Simulation summary

## silicon-I
Tersoff (force field) results
E − E(P43212): -416.1 meV atom⁻¹